| formula | space group | case | theory | remark | result | observed |
|---|---|---|---|---|---|---|
| Fe3Co2 | C2/m | +1.2% biaxial strain in the (001) plane | HSE06 | - | magnetic moment per atom 2.5 Bohr magnetons per atom | - |
| Y4NS3 | I4/mmm | - | PBEsol | - | electrical resistivity at 300 K 27 uOhm cm | - |
| Ga4AlPSb4 | R3m | - | r2SCAN | - | cell volume per atom 27 A^3/atom | - |
| SnScSbTe4 | R3m | +1% uniaxial strain along [0001] | optB88-vdW | - | E_strained − E_unstrained 0.378 meV/atom; uniaxial normal stress (compression negative) 0.395 GPa | - |
| MoNb3S8 | R3m | -1.5% biaxial strain in the (0001) plane | r2SCAN+D3(BJ) | - | mean density of states in a window of roughly ±0.4 eV centred on EF 0.564 states/eV per atom; E_strained − E_unstrained 7.207 meV/atom; mean in-plane stress (negative in compression) -4.157 GPa | - |
| Mn4ZrHf | F-43m | -1% uniaxial strain along [110] | PBEsol | - | lowest ω_opt(Γ) (< 0 if imaginary) 131.6 cm^-1 | - |
| YSO | Cmce | - | r2SCAN+rVV10 | - | E_form -3.0 eV atom⁻¹ | - |
| GeSb2S4 | R-3m | - | r2SCAN+rVV10 | - | lattice parameter a 3.865 Å; unit-cell edge length c 37.28 Å; mass density 4.590 g/cm^3; mean nearest-neighbor separation 2.673 Å; shortest Ge nearest-neighbour distance 2.703 Å; longest Ge bond length in the first coordination shell 2.703 Å | - |
| TiO2 | Pmn2_1 | on the lattice of HfO2 | r2SCAN | - | lowest ω_opt(Γ) (< 0 if imaginary) -176.2 cm^-1; direction-averaged optical dielectric constant 7.374; zero-frequency electronic refractive index (directional average) 2.716 | unstrained TiO2 (anatase, I41/amd): refractive index = 2.55 (in air); unstrained TiO2 (rutile, P42/mnm): electronic permittivity = 7.37 (weighted mean over directions) |
| ZnHg2SeTe2 | Imm2 | -3.6% uniaxial strain along [100] | PET-OMAD-S (machine-learned potential) | - | cell volume per atom 30 A^3/atom | - |
| In3HfZr2 | P4/mmm | - | r2SCAN | - | ρλ along the c-axis 20.53 10⁻¹⁶ Ω m² | - |
| CdZn3SSe3 | R3m | - | HSE06 | doubtful: it includes the strain energy of another functional's geometry | E_form -0.6 eV atom⁻¹ | - |
| AlGaP2 | P2/m | - | PBEsol | - | lowest ω_opt(Γ) (< 0 if imaginary) 70.63 cm^-1; lattice thermal conductivity at 300 K, averaged over x, y and z 30.54 W/mK; mean κ_lat of the monoisotopic crystal at T = 300 K 31.16 W/mK | - |
| chalcopyrite CuGaS2 | I-42d | - | r2SCAN | - | E_form -0.7 eV atom⁻¹ | - |
| AlScO3 | R3c | - | PET-OMat-S (machine-learned potential) | without LO-TO splitting | highest Γ-point phonon frequency 681 cm^-1 | - |
| rock salt BaO | - | - | PET-OMAD-S (machine-learned potential) | - | B0 73 GPa | bulk modulus = 74.06 GPa (298 K, isothermal) |